DFT results

Y2Ti3N6 (space group C2/m); r2SCAN; density ρ 5.03 g/cm3; atomisation energy per atom 6.34 eV atom⁻¹
Sb2N2S3F12 (space group C2); r2SCAN; density ρ 3.31 g/cm3; energy above the convex hull of competing phases 92 meV per atom; atomisation energy per atom 3.45 eV atom⁻¹
C15 YFe2 (space group Fd-3m); r2SCAN; density ρ 6.68 g/cm3; energy above the convex hull of competing phases 56 meV per atom; atomisation energy per atom 4.44 eV atom⁻¹; D(EF) 1.14 per eV per atom
CaSmNiFeO6 (space group Pc); HSE06; density ρ 6.17 g/cm3
nickel palladium oxide NiPd3O4 (space group P2/m); r²SCAN+U+rVV10; density ρ 7.94 g/cm3; D(EF) 0.238 per eV per atom
Ba2HfReN5 (space group Pbcn); r2SCAN; density ρ 7.61 g/cm3; energy above the convex hull of competing phases -42 meV per atom; atomisation energy per atom 5.81 eV atom⁻¹
ordered Hf0.875Zr0.125C (space group Fm-3m); r2SCAN; density ρ 11.87 g/cm3; energy above the convex hull of competing phases 1 meV per atom; atomisation energy per atom 8.02 eV atom⁻¹; D(EF) 0.12 per eV per atom
Mo-Co-Ni-Pt compound Mo2CoNiPt3 (space group C2/m); r2SCAN; density ρ 15.23 g/cm3; energy above the convex hull of competing phases 26 meV per atom
yttrium molybdenum nitride YMo2N3 (space group Immm); r2SCAN; density ρ 7.78 g/cm3; energy above the convex hull of competing phases 140 meV per atom; atomisation energy per atom 5.87 eV atom⁻¹; D(EF) 0.34 per eV per atom
Li-Ta-Ir-Al compound LiTaIrAl (space group F-43m); r2SCAN; density ρ 11.77 g/cm3; atomisation energy per atom 5.79 eV atom⁻¹
iron lead antimonide FePb2Sb (space group C2/m); r²SCAN+rVV10; density ρ 9.72 g/cm3; energy above the convex hull of competing phases 78 meV per atom; atomisation energy per atom 3.43 eV atom⁻¹; D(EF) 0.54 per eV per atom
chromium niobium selenide CrNb2Se4 (space group C2/m); r²SCAN+rVV10; density ρ 6.70 g/cm3; energy above the convex hull of competing phases 20 meV per atom; atomisation energy per atom 4.98 eV atom⁻¹; D(EF) 0.32 per eV per atom
W7Ge (space group Im-3m); r2SCAN; density ρ 17.97 g/cm3; energy above the convex hull of competing phases 244 meV per atom; atomisation energy per atom 7.21 eV atom⁻¹; D(EF) 0.64 per eV per atom
VN2O7 (space group P2_1/c), nonmagnetic calculation; r²SCAN+U+rVV10; density ρ 2.45 g/cm3
calcium antimonide Ca3Sb (space group C2/m); r2SCAN; density ρ 2.91 g/cm3; energy above the convex hull of competing phases 28 meV per atom; atomisation energy per atom 2.97 eV atom⁻¹; D(EF) 0.25 per eV per atom
UNb3 (space group P21/m); r2SCAN; density ρ 11.45 g/cm3; energy above the convex hull of competing phases 23 meV per atom; atomisation energy per atom 6.17 eV atom⁻¹; D(EF) 1.16 per eV per atom
molybdenum oxide Mo19O49 (space group P1); r²SCAN+U; density ρ 3.60 g/cm3
iron aluminum silicide Fe2Al2Si3 (space group P6_3/mmc); r2SCAN; density ρ 4.70 g/cm3; energy above the convex hull of competing phases 153 meV per atom; atomisation energy per atom 4.46 eV atom⁻¹; D(EF) 0.39 per eV per atom
iridium silicide Ir4Si3 (space group R-3m); r2SCAN; density ρ 14.21 g/cm3; energy above the convex hull of competing phases 36 meV per atom; atomisation energy per atom 6.73 eV atom⁻¹; D(EF) 0.21 per eV per atom
Cd6TcO8 (space group Fm-3m); r2SCAN; density ρ 7.34 g/cm3; energy above the convex hull of competing phases 20 meV per atom; atomisation energy per atom 3.68 eV atom⁻¹
TaN2 (space group P-3m1); r2SCAN; density ρ 10.87 g/cm3; energy above the convex hull of competing phases 400 meV per atom; atomisation energy per atom 6.58 eV atom⁻¹
NaAgCuAuS2 (space group Cc); r2SCAN; density ρ 6.21 g/cm3; energy above the convex hull of competing phases 15 meV per atom; atomisation energy per atom 3.36 eV atom⁻¹
manganese technetium oxide MnTcO3 (space group R3c); r²SCAN+U; density ρ 6.03 g/cm3; energy above the convex hull of competing phases 15 meV per atom
In2Al3N5 (space group P21); r2SCAN; density ρ 5.17 g/cm3; energy above the convex hull of competing phases 18 meV per atom; atomisation energy per atom 4.95 eV atom⁻¹
In-Al compound In2Al (space group P2_1/c); r2SCAN; density ρ 6.09 g/cm3; atomisation energy per atom 2.78 eV atom⁻¹; D(EF) 0.42 per eV per atom
CuAl3O6 (space group P21/c); r2SCAN; density ρ 4.58 g/cm3; energy above the convex hull of competing phases 28 meV per atom; atomisation energy per atom 5.78 eV atom⁻¹
manganese gold silicide Mn2Au3Si (space group P6_3/mmc); r2SCAN; density ρ 11.92 g/cm3; energy above the convex hull of competing phases 114 meV per atom; atomisation energy per atom 3.73 eV atom⁻¹; D(EF) 0.32 per eV per atom
yttrium tungsten nitride Y2WN4 (space group Fd-3m); r2SCAN; density ρ 6.99 g/cm3; atomisation energy per atom 6.34 eV atom⁻¹
lanthanum vanadium antimonide La2V5Sb3 (space group R3m); r²SCAN+rVV10; density ρ 6.70 g/cm3; atomisation energy per atom 4.83 eV atom⁻¹; D(EF) 0.432 per eV per atom
Mo7Si3 (space group P-1); r2SCAN; density ρ 8.65 g/cm3; energy above the convex hull of competing phases 90 meV per atom; atomisation energy per atom 5.61 eV atom⁻¹; D(EF) 0.48 per eV per atom
Ir-Zn-Sn compound Ir2Zn3Sn5 (space group P3); r2SCAN; density ρ 8.92 g/cm3; energy above the convex hull of competing phases 30 meV per atom; atomisation energy per atom 3.68 eV atom⁻¹; D(EF) 0.27 per eV per atom
SnOS (space group Pm); r²SCAN+rVV10; density ρ 5.15 g/cm3; energy above the convex hull of competing phases 145 meV per atom; atomisation energy per atom 4.22 eV atom⁻¹; vs expt.: SnOS (phase not stated): density = 5.31 g/cm³ (experimental, not X-ray)